Computed values

Formula & Space group & System & Method & Remark & Base-10 logarithm of the mass-action constant for pair formation at 100 °C (dilute solution, concentrations per host atom) & Base-10 logarithm of the mass-action constant for pair formation at 400 °C (dilute solution, concentrations per host atom) \\
\hline
Cu & Fm-3m & Mo-S pair (Mo on Cu's site and S on Cu's site), 108-site supercell & PBEsol on rescaled r2SCAN geometries & not checked against measurements; the interaction reaches far, so further shells and periodic images may matter; only an order of magnitude, with no vibrational entropy & 5.7 & 3.6 \\